* MgCdZnO3 (space group No. 164), uniaxial strain ε = -1% along [0001]: r2SCAN+D4 low-frequency dielectric constant 16.6
* MgGa2SiP4 (space group I-42m), on the lattice of MgGa2SiAs4: r2SCAN meta-GGA low-frequency dielectric constant 12.5
* Li2CdSiSe2STe (space group No. 8), (001) biaxial strain, ε = +1.6%: r2SCAN meta-GGA low-frequency dielectric constant 8.7
* Li2AgBiBr6 (space group No. 146), constrained to the Li2AgBiCl6 lattice: DFT (PBEsol) low-frequency dielectric constant 11.5
* ordered K0.5Na0.5SbO2 (space group No. 5): DFT (PBEsol) low-frequency dielectric constant 10.0
* SrAuO2 (space group No. 12): r2SCAN meta-GGA low-frequency dielectric constant 13.8
* Ag2CdI4 (space group No. 111): r2SCAN meta-GGA low-frequency dielectric constant 6.8
* Zn2SiO4 phase II, at 9 GPa: DFT (PBEsol) low-frequency dielectric constant 11.2; vs observed: Zn2SiO4 (willemite, R-3) at ambient pressure: static permittivity = 6.6 (ceramic, at microwave frequency)